Calculations on ZrO2 (polar orthorhombic, Pca2_1) co-doped with Y on 6.25% and Sc on 6.25% of cation sites, with charge-compensating vacancies on 3.12% of the O sublattice (relaxed lattice parameters and positions (zero stress), one Zr28Y2Sc2O62 SQS, no configurational averaging) with PBEsol (remark: not checked against measurements; a more distorted form of the stress-free polar phase is lower) yield an a-axis lattice constant of 5.248 Å, a lattice constant b of 5.064 Å and a c of 5.108 Å.
Calculations on layered hexagonal (held flat) GaN with Sc on 16.7% of the cation sites, with the dopants filling adjacent basal planes in turn (stress-free, Ga40Sc8N48 cell) with LDA yield an a-axis lattice constant of 3.367 Å and a c of 4.515 Å.
With PBEsol, we obtain for Al-substituted polar orthorhombic Hf0.5Zr0.5O2 with Al on 6.25% of cation sites and 1.56% of the O sites vacant to compensate it ((001) thin film under +1% biaxial strain, one quasirandom Hf15Zr15Al2O63 supercell) (remark: not checked against measurements) an a-axis lattice constant of 5.283 Å, a lattice constant b of 5.065 Å and a c of 5.016 Å.
With r2SCAN+rVV10, we obtain for Ga-substituted AlN in the rocksalt structure (Ga cation-site fraction 66.7%) (relaxed lattice parameters and positions (zero stress), one Ga32Al16N48 SQS, no configurational averaging) an a-axis lattice constant of 4.155 Å.
With PBEsol, we obtain for HfO2 in the polar orthorhombic phase (space group Pca2_1, No. 29) with uncompensated V_O on 3.12% of O sites ((001) epilayer, biaxial strain ε∥ = +2%, cell contents Hf32O62) (remark: not checked against measurements) an a-axis lattice constant of 5.332 Å, a lattice constant b of 5.115 Å and a c of 4.960 Å.
With LDA, we obtain for rutile-type TiO2 with 1 Sn substituted for Ti per 8 formula units (stress-free, space group C2/m, the ideal rutile cell's axes a ≤ b) (remark: not checked against measurements) an a-axis lattice constant of 4.577 Å, a lattice parameter b of 4.577 Å, a lattice constant c of 2.953 Å and a volume per formula unit of 30.93 Å3.
With PBEsol, we obtain for B-substituted polar orthorhombic ZrO2 with B on 6.25% of cation sites and 1.56% of the O sites vacant to compensate it (relaxed lattice parameters and positions (zero stress), one Zr30B2O63 SQS, no configurational averaging) (remark: not checked against measurements) an a-axis lattice constant of 5.252 Å, a lattice constant b of 5.037 Å and a c of 5.078 Å.
With LDA, we obtain for h-BN-like Al0.75Sc0.25N with 16.7% Y substitution on the cation sublattice, layers constrained to be planar (εxx = εyy = +3% referred to the wurtzite phase's (0001) plane, one SQS realization, Al28Sc12Y8N48) (remark: not checked against measurements) an a-axis lattice constant of 3.435 Å and a c of 4.433 Å.
Calculations on polar orthorhombic (Pca21) ZrO2 with In on 12.5% of the cation sites and compensating vacancies on 3.12% of the O sites (stress-free, one quasi-random Zr28In4O62 cell) with r2SCAN (remark: not checked against measurements) yield an a-axis lattice constant of 5.284 Å, a lattice constant b of 5.092 Å and a c of 5.122 Å.
With LDA, we obtain for Zn and Ti co-doped wurtzite GaN (8.33% and 8.33% of cation sites, respectively) ((0001) thin film under 0% biaxial strain, one quasirandom Ga40Zn4Ti4N48 supercell) (remark: not checked against measurements) an a-axis lattice constant of 3.169 Å and a c of 5.137 Å.
With PBEsol, we obtain for h-BN-like AlN with 25% Sc substitution on the cation sublattice, layers constrained to be planar (εxx = εyy = -1% referred to the wurtzite phase's (0001) plane, one SQS realization, Al36Sc12N48) (remark: not checked against measurements) an a-axis lattice constant of 3.194 Å and a c of 4.493 Å.
With r2SCAN+rVV10, we obtain for Cr-substituted AlN in the rocksalt structure (Cr cation-site fraction 8.33%) (relaxed lattice parameters and positions (zero stress), one Al44Cr4N48 SQS, no configurational averaging) (remark: not checked against measurements; an electronic state is unsure) an a-axis lattice constant of 4.046 Å.
Calculations on platinum thallium silicide (Pt5TlSi) [P4/mmm, #123] with r2SCAN yield a cell parameter a of 3.970 Å and a lattice constant c of 7.220 Å.
With LDA, we obtain for B-doped wurtzite GaN with B on 16.7% of cation sites (relaxed lattice parameters and positions (zero stress), one Ga40B8N48 SQS, no configurational averaging) (remark: not checked against measurements) an a-axis lattice constant of 3.049 Å and a c of 4.984 Å.
Calculations on CaHfO3 perovskite ((111)-oriented film under 0% biaxial strain, space group P21/c, pseudocubic setting with a ≤ b ≤ c) with r2SCAN+rVV10 (remark: not checked against measurements) yield an a-axis lattice constant of 3.958 Å, a lattice parameter b of 3.999 Å, a lattice constant c of 3.999 Å, a volume per formula unit of 63.30 Å3, a mean bridging-anion bond angle between neighbouring octahedra of 146.5 ° and a maximum absolute deviation of the lattice angles α, β, γ from 90° of 0.7 °.
Calculations on layered hexagonal (held flat) Al0.83Sc0.17N with Y on 8.33% of the cation sites (stress-free, one quasi-random Al36Sc8Y4N48 cell) with r2SCAN+rVV10 (remark: not checked against measurements) yield an a-axis lattice constant of 3.417 Å and a c of 4.315 Å.
Calculations on Ga-substituted polar orthorhombic HfO2 with Ga on 18.8% of cation sites and 4.69% of the O sites vacant to compensate it (relaxed lattice parameters and positions (zero stress), one Hf26Ga6O61 SQS, no configurational averaging) with PBEsol (remark: not checked against measurements) yield an a-axis lattice constant of 5.203 Å, a lattice constant b of 4.993 Å and a c of 5.039 Å.
With PBEsol, we obtain for layered hexagonal (held flat) AlN with Gd on 33.3% of the cation sites (clamped to the wurtzite phase's (0001) plane at 0% biaxial strain, one quasi-random Al32Gd16N48 cell) (remark: not checked against measurements) an a-axis lattice constant of 3.354 Å and a c of 5.010 Å.
With LDA, we obtain for Ga-substituted Al0.67Sc0.33N in the rocksalt structure (Ga cation-site fraction 50%) (relaxed lattice parameters and positions (zero stress), one Ga24Sc16Al8N48 SQS, no configurational averaging) an a-axis lattice constant of 4.253 Å.
With r2SCAN, we obtain for Er-substituted polar orthorhombic HfO2 with Er on 6.25% of cation sites and 1.56% of the O sites vacant to compensate it ((001) thin film under +2% biaxial strain, one quasirandom Hf30Er2O63 supercell) (remark: not checked against measurements) an a-axis lattice constant of 5.365 Å, a lattice constant b of 5.145 Å and a c of 5.032 Å.
With r2SCAN+rVV10, we obtain for rutile TiO2 with 1 Y for Ti and 1 F for O in 16 formula units (lowest arrangement found, stress-free, space group Cm, the ideal rutile cell's axes a ≤ b) (remark: not checked against measurements; the rutile cell can't hold a distortion that may lower it) an a-axis lattice constant of 4.616 Å, a lattice parameter b of 4.616 Å, a lattice constant c of 2.988 Å, a volume per formula unit of 31.83 Å3 and a maximum absolute deviation of the lattice angles α, β, γ from 90° of 0.1 °.
Calculations on wurtzite Al0.75Sc0.25N with Ga on 50% of the cation sites (stress-free, one quasi-random Ga24Sc12Al12N48 cell) with PBEsol yield an a-axis lattice constant of 3.251 Å and a c of 5.142 Å.
With r2SCAN, we obtain for B-doped wurtzite GaN with B on 16.7% of cation sites ((0001) thin film under 0% biaxial strain, one quasirandom Ga40B8N48 supercell) (remark: not checked against measurements) an a-axis lattice constant of 3.076 Å and a c of 5.051 Å.
With r2SCAN, we obtain for zinc blende AlN with Mg on 12.5% of the cation sites and Zr on 12.5% of the cation sites (stress-free, one quasi-random Al36Mg6Zr6N48 cell) (remark: not checked against measurements) an a-axis lattice constant of 4.489 Å.